{"compound": "ScCoNi2B2", "space_group": "Cccm", "method": "vdW-DF-cx", "formation energy [eV per atom]": -0.6}
{"compound": "YWO4", "space_group": "Cmmm, No. 65", "method": "BEEF-vdW", "formation energy [eV per atom]": -2.7}
{"compound": "Zr3O2S", "space_group": "P6_3/mmc, No. 194", "method": "MACE-MPA-0 (machine-learned potential)", "formation energy [eV per atom]": -2.1}
{"compound": "BaMgCd", "space_group": "P-6m2, No. 187", "method": "HSE06 hybrid DFT", "formation energy [eV per atom]": -0.2}
{"compound": "ordered Zr0.5Ti0.5GeO4", "space_group": "Immm, No. 71", "method": "r2SCAN meta-GGA", "formation energy [eV per atom]": -2.6}
{"compound": "KNa3C4N4", "space_group": "Pm", "method": "DFT (PBEsol)", "formation energy [eV per atom]": -0.1}
{"compound": "Ca4Ta2O9", "space_group": "P6_3/m, No. 176", "method": "r2SCAN+rVV10", "formation energy [eV per atom]": -3.4}
{"compound": "HfS", "space_group": "P6_3/mmc, No. 194", "method": "SCAN+rVV10", "formation energy [eV per atom]": -1.6}
{"compound": "ordered Ba0.25Ca0.75Se", "space_group": "P6_3/mmc, No. 194", "method": "MACE-MPA-0 (machine-learned potential)", "formation energy [eV per atom]": -2.0}
{"compound": "Zr3B4", "space_group": "Immm, No. 71", "method": "rSCAN", "remark": "doubtful: it includes the strain energy of another functional's geometry", "formation energy [eV per atom]": -0.9}
{"compound": "ZrAuZn", "space_group": "I4mm, No. 107", "method": "SevenNet-0 (machine-learned potential)", "remark": "doubtful: it relaxed to a cell whose proportions differ from the given one's by over 8%", "formation energy [eV per atom]": -0.4}
{"compound": "Tl2PtBr5Cl", "space_group": "I4mm, No. 107", "method": "PET-OMAD-S (machine-learned potential)", "formation energy [eV per atom]": -0.7}
{"compound": "V2PdAuS4", "space_group": "P-3m1", "method": "TM", "remark": "doubtful: it includes the strain energy of another functional's geometry", "formation energy [eV per atom]": -0.8}
{"compound": "Nb5AlC2", "space_group": "P-6m2, No. 187", "method": "WC", "remark": "doubtful: it includes the strain energy of another functional's geometry", "formation energy [eV per atom]": -0.4}
{"compound": "BaRaPdO3", "space_group": "C2/c", "method": "GAM", "formation energy [eV per atom]": -1.6}
{"compound": "ZrNbCN", "space_group": "Pmma", "method": "r2SCAN+rVV10", "remark": "doubtful: it includes the strain energy of another functional's geometry", "formation energy [eV per atom]": -1.3}
{"compound": "CaAl2Te2Se2", "space_group": "Pnc2, No. 30", "method": "MACE-MPA-0+D3(BJ) (machine-learned potential)", "formation energy [eV per atom]": -1.0}
{"compound": "Ba3HfSn2O9", "space_group": "P-3m1, No. 164", "method": "SevenNet-l3i5 (machine-learned potential)", "formation energy [eV per atom]": -2.6}
{"compound": "LaTi2Ga4", "space_group": "I4/mmm, No. 139", "method": "HSE06 hybrid DFT", "remark": "doubtful: it includes the strain energy of another functional's geometry", "formation energy [eV per atom]": -0.5}
{"compound": "Sn2Y2Cu2As3P", "space_group": "Cm", "method": "WC", "remark": "doubtful: it includes the strain energy of another functional's geometry", "formation energy [eV per atom]": -0.6}
{"compound": "TaTi2Al4", "space_group": "I4/mmm, No. 139", "method": "TM", "formation energy [eV per atom]": -0.3}
{"compound": "ordered In0.25Ga0.5Al0.25Sb0.25P0.75", "space_group": "Pm, No. 6", "method": "TPSS", "remark": "doubtful: it includes the strain energy of another functional's geometry", "formation energy [eV per atom]": -0.3}
{"compound": "ordered In0.5Sc1.5NAs", "space_group": "P3m1, No. 156", "method": "r2SCAN+SOC", "formation energy [eV per atom]": -0.9}
{"compound": "Cd2Zn3O5", "space_group": "Cm", "method": "r2SCAN+rVV10", "formation energy [eV per atom]": -1.5}
{"compound": "HfTaGa", "space_group": "Fmmm", "method": "mBEEF", "formation energy [eV per atom]": -0.4}
{"compound": "TaIr2Cu", "space_group": "I4/mmm", "method": "revTPSS", "remark": "doubtful: it includes the strain energy of another functional's geometry", "formation energy [eV per atom]": -0.4}
{"compound": "HfNbSn", "space_group": "I4mm", "method": "DFT-LDA", "formation energy [eV per atom]": -0.3}
{"compound": "Mo2IrSi3", "space_group": "P4/mmm, No. 123", "method": "MACE-MPA-0 (machine-learned potential)", "formation energy [eV per atom]": -0.2}
{"compound": "ZrTi3", "space_group": "Cmcm", "method": "DFT (PBEsol)", "formation energy [eV per atom]": 0.0}
{"compound": "Hg2Zn3SSe4", "space_group": "R3m", "method": "r2SCAN meta-GGA", "formation energy [eV per atom]": -0.6}
{"compound": "LaLuZrGa2", "space_group": "I-4m2, No. 119", "method": "AM05", "formation energy [eV per atom]": -0.4}
{"compound": "Ca3Pt4Zn", "space_group": "I4/mmm, No. 139", "method": "optPBE-vdW", "formation energy [eV per atom]": -0.8}